Crystal, Space group, Theory, Formation energy [eV per atom]
sodium lithium sulfide (NaLi2S9), Imm2, r²SCAN+D3(BJ)-ATM, -0.60